Calculated properties

Crystal, Symmetry, Case, Theory, Result
Pb2AlTi5, "I4/mcm, no. 140", -, LDA, N(E) within ~0.4 eV of EF 1.196 states/eV per atom
SnIrNb6, "Pm-3, no. 200", "antimony at the tin position (SbSn), 1 out of 4", r2SCAN, N(E) within ~0.4 eV of EF 1.013 states/eV per atom
L12 TiAl3, Pm-3m, "Nb substituting for Ti, 1 in 8", N12-SX, N(E) within ~0.4 eV of EF 0.422 states/eV per atom
B2 FeCo, "Pm-3m, no. 221", "osmium at the iron position (OsFe), 1 out of 16", LDA, N(E) within ~0.4 eV of EF 1.127 states/eV per atom; spin polarisation near the Fermi level -62.62 %; total magnetic moment per cell 68.92 μB; max. atomic spin moment ms 2.696 μB